First-principles data

formula	space group	system	method	remark	result	experiment
OsBaGeO6	P-31c, No. 163	-	evGW@r2SCAN	-	calculated band gap 1.63 eV	-
15R-ZnS	R3m	+0.75% uniaxial strain along [0001]	vdW-DF3-opt2	-	calculated smallest direct gap 1.865 eV	unstrained ZnS (zinc blende, F-43m): band gap 3.68 eV (direct, bulk)
Sn2InPd3	P-6m2, No. 187	at 3 GPa	DFT (PBEsol)	-	volume 19.6 Å³/atom	-
C16Co3CrNO14	P21/m	at 4 GPa	rVV10	-	hole mass (harmonic mean over directions) 4.869 m_e	-
trirutile VTa2O6	-	+3% (001) biaxial strain	SCAN	not the ground state	largest spin moment on one atom 2.465 μB; median energy of the optical transitions 5.250 eV	-
SbGa3P4	P3m1	-	DFT (PBEsol)	-	energy of formation -0.13 eV/atom	-
Mo15Co	Pm-3m	+0.75% uniaxial strain along [111]	EAM (force field)	-	energy relative to the unstrained cell 0.756 meV/atom; uniaxial stress, positive in tension 2.068 GPa	-
Ni3FeY4	I4/mmm, No. 139	-	DFT (PBEsol)	without LO-TO splitting	top optical phonon 203 cm-1	-
Y2S3	Ia-3, No. 206	-	DFT (PBEsol)	-	hole mass (harmonic mean over directions) 0.770 m_e	-
Ag6AsPSe8	Pm, No. 6	-	evGW@r2SCAN	doubtful: the cells may differ in a second way, such as a distortion that only some of them made, so their differences needn't come from the stated change	calculated smallest direct gap 1.302 eV	-
Sr3CaAu6Ag2	F222	-	DFT (PBEsol)	-	volume 24.1 Å³/atom	-
zinc-blende MnTe	-	+1.5% (111) biaxial strain	DFT (r2SCAN)	-	largest spin moment on one atom 4.526 μB; orbital moment of the most magnetic element 0.011 μB; energy relative to the unstrained cell 3.057 meV/atom; mean in-plane stress, positive in tension 1.001 GPa	unstrained MnTe (NiAs type, P63/mmc): ordered moment 5 μB (for Mn)